- dissociative electron attachment to gas-phase Si₂Br₆ yielding SiBr₃SiBr₂⁻ + Br, parent molecule: hexabromodisilane: PBE0-D3(BJ)//ωB97X-D3(BJ) (remark: not checked against measurements) thermochemical threshold energy at 0 K 0.51 eV